[r²SCAN shifted to the HSE06 gap with spin–orbit coupling] LiLaBiH (space group P4/nmm, No. 129): refractive index at 589 nm (across c) = 3.99, refractive index at 589 nm (along c) = 3.48
[r²SCAN+rVV10 shifted to the HSE06 gap] ZrP2S6 (space group R3): refractive index at 589 nm (across c) = 2.86, refractive index at 589 nm (along c) = 2.54
[r²SCAN shifted to the HSE06 gap] BaZn(CO3)2 (space group R-3, No. 148): refractive index at 589 nm (across c) = 1.76, refractive index at 589 nm (along c) = 1.59
[r²SCAN shifted to the HSE06 gap] Sr2OsN4 (space group P21/m): refractive index at 589 nm (along b) = 2.46, refractive index at 589 nm (nearly perpendicular to the ab plane) = 2.53, refractive index at 589 nm (at 9° from a) = 2.57
[r²SCAN shifted to the HSE06 gap] YZnAsO (space group R-3m, No. 166): refractive index at 589 nm (across c) = 3.14, refractive index at 589 nm (along c) = 3.20
[r²SCAN+rVV10 shifted to the HSE06 gap] NiC6N2H4Br2 (space group Pmc21, No. 26): refractive index at 589 nm (along a) = 1.82, refractive index at 589 nm (along b) = 2.02, refractive index at 589 nm (along c) = 2.13
[r²SCAN+rVV10 shifted to the HSE06 gap] Fr2LiPS4 (space group Fddd, No. 70): refractive index at 589 nm (along a) = 2.01, refractive index at 589 nm (along b) = 1.98, refractive index at 589 nm (along c) = 1.98
[r²SCAN+rVV10 shifted to the HSE06 gap] C18H8BrClF2O3 (space group P-1, No. 2): refractive index at 589 nm (at 46° from b) = 1.76, refractive index at 589 nm (nearly perpendicular to the ab plane) = 1.98, refractive index at 589 nm (at 26° from a) = 2.11
[r²SCAN shifted to the HSE06 gap with spin–orbit coupling] NaPb2LaS4 (space group I4/mmm, No. 139): refractive index at 589 nm (across c) = 3.61, refractive index at 589 nm (along c) = 3.73
[r²SCAN+rVV10 shifted to the HSE06 gap] GaPSe4 (space group P222, No. 16): refractive index at 589 nm (along a) = 2.67, refractive index at 589 nm (along b) = 2.64, refractive index at 589 nm (along c) = 2.50
[r²SCAN shifted to the HSE06 gap] BiPdSbO6 (space group P-31c): refractive index at 589 nm (across c) = 2.81, refractive index at 589 nm (along c) = 2.73
[r²SCAN+rVV10 shifted to the HSE06 gap] C23H18Ag2N12 (space group P1): refractive index at 589 nm (at 28° from c) = 1.64, refractive index at 589 nm (at 17° from a) = 1.77, refractive index at 589 nm (at 21° from b) = 1.96
[r²SCAN+U shifted to the HSE06 gap] TaVO4 (space group P21/c): refractive index at 589 nm (at 7° from a) = 2.28, refractive index at 589 nm (along b) = 2.28, refractive index at 589 nm (nearly perpendicular to the ab plane) = 2.38
[r²SCAN+rVV10 shifted to the HSE06 gap] Rb3Sc2TiTe6 (space group C2/m, No. 12): refractive index at 589 nm (perpendicular to the ab plane) = 2.68, refractive index at 589 nm (at 13° from b) = 3.26, refractive index at 589 nm (at 13° from a) = 3.31
[r²SCAN+rVV10 shifted to the HSE06 gap] C6H10N4O (space group P-1): refractive index at 589 nm (at 46° from c) = 1.46, refractive index at 589 nm (at 28° from b) = 1.67, refractive index at 589 nm (at 30° from a) = 1.82
[r²SCAN+U shifted to the HSE06 gap] Ag2Mn2Fe(PO4)3 (space group C2, No. 5): refractive index at 589 nm (along b) = 1.94, refractive index at 589 nm (at 3° from c) = 2.00, refractive index at 589 nm (nearly perpendicular to the bc plane) = 2.15
[r²SCAN shifted to the HSE06 gap] PtSiP (space group P21, No. 4): refractive index at 589 nm (along c) = 4.41, refractive index at 589 nm (perpendicular to the bc plane) = 4.93, refractive index at 589 nm (along b) = 4.79
[r²SCAN shifted to the HSE06 gap] RbCuC2 (space group P42/mmc, No. 131): refractive index at 589 nm (across c) = 2.12, refractive index at 589 nm (along c) = 1.70
[r²SCAN shifted to the HSE06 gap] FrKHfO3 (space group Cmcm): refractive index at 589 nm (along a) = 1.79, refractive index at 589 nm (along b) = 1.86, refractive index at 589 nm (along c) = 1.84
[r²SCAN+rVV10 shifted to the HSE06 gap] RbK4CuO2Se (space group P4/mmm): refractive index at 589 nm (across c) = 1.80, refractive index at 589 nm (along c) = 1.84
[r²SCAN+U shifted to the HSE06 gap] Co2HTeO6 (space group P1): refractive index at 589 nm (nearly perpendicular to the ab plane) = 1.99, refractive index at 589 nm (at 49° from b) = 2.11, refractive index at 589 nm (at 20° from a) = 2.15
[r²SCAN+rVV10 shifted to the HSE06 gap] TlTaH2Cl8 (space group P-1): refractive index at 589 nm (at 27° from b) = 1.96, refractive index at 589 nm (at 39° from a) = 1.99, refractive index at 589 nm (at 33° from c) = 2.09
[r²SCAN shifted to the HSE06 gap] KInCr2O8 (space group R-3, No. 148): refractive index at 589 nm (across c) = 2.10, refractive index at 589 nm (along c) = 2.15
[r²SCAN shifted to the HSE06 gap] YCuMo2O8 (space group P1): refractive index at 589 nm (at 6° from c) = 2.33, refractive index at 589 nm (at 55° from a) = 3.09, refractive index at 589 nm (at 35° from a) = 3.33
[r²SCAN+rVV10 shifted to the HSE06 gap] Mn2PS6 (space group P-31m, No. 162): refractive index at 589 nm (across c) = 3.83, refractive index at 589 nm (along c) = 3.63
[r²SCAN+rVV10 shifted to the HSE06 gap] C4H6N2O (space group Fdd2, No. 43): refractive index at 589 nm (along a) = 1.69, refractive index at 589 nm (along b) = 1.82, refractive index at 589 nm (along c) = 1.62
[r²SCAN shifted to the HSE06 gap] K3NbO(PO4)2 (space group P21/c): refractive index at 589 nm (along b) = 1.69, refractive index at 589 nm (at 15° from a) = 1.70, refractive index at 589 nm (at 15° from c) = 1.71
[r²SCAN shifted to the HSE06 gap] Y3IrO6 (space group R-3, No. 148): refractive index at 589 nm (across c) = 2.13, refractive index at 589 nm (along c) = 2.07
[r²SCAN+rVV10 shifted to the HSE06 gap] YbYCl6 (space group C2): refractive index at 589 nm (perpendicular to the ab plane) = 1.69, refractive index at 589 nm (along a) = 1.72, refractive index at 589 nm (along b) = 1.72
[r²SCAN shifted to the HSE06 gap] SrLa2ThN4 (space group Fmm2, No. 42): refractive index at 589 nm (along a) = 3.19, refractive index at 589 nm (along b) = 3.14, refractive index at 589 nm (along c) = 3.07
[r²SCAN+rVV10 shifted to the HSE06 gap] Tl2HgCl2F2 (space group I4/mmm, No. 139): refractive index at 589 nm (across c) = 2.01, refractive index at 589 nm (along c) = 2.19
[r²SCAN+rVV10 shifted to the HSE06 gap] C11H17CdCl2N3 (space group P-1, No. 2): refractive index at 589 nm (at 39° from c) = 1.62, refractive index at 589 nm (at 12° from a) = 1.77, refractive index at 589 nm (at 32° from b) = 1.89